Compound; Case; Functional; Remark; Through-thickness electric field in the film (positive along P, negative against it) [MV/cm]
a shorted capacitor of polar (Pca21) Hf0.5Zr0.5O2 (111) between Ru(0001) electrodes; 6 cation planes thick, ordered alloy, hcp Ru strained to fit the film, abrupt single-domain model, polarization counted from cubic fluorite, with Nb in place of all the outermost cations and 1/2 O added for each outermost cation at its top interface, polarized toward the top interface; r2SCAN+rVV10; "not checked against measurements; the film became distorted at an interface"; -1.0
a shorted capacitor of polar (Pca21) Hf0.5Zr0.5O2 (001) between W(110) electrodes; 8 cation planes thick, ordered alloy, bcc W strained to fit the film, abrupt single-domain model, polarization counted from cubic fluorite, with Ta in place of all the outermost cations and 1/2 O added for each outermost cation at its top interface, polarized toward the top interface; RPBE on r2SCAN+rVV10 geometries; not checked against measurements; -1.9
shorted FeCAP made of (001)-oriented Pca21 Hf₀.₅Zr₀.₅O₂ and Mo(110) electrodes; 8 cation planes thick, ordered alloy, bcc Mo strained to fit the film, abrupt single-domain model, polarization counted from cubic fluorite, with Nb in place of all the outermost cations and 1/2 O added for each outermost cation at its top interface, polarized away from the top interface; RPBE on r2SCAN+rVV10 geometries; not checked against measurements; -3.3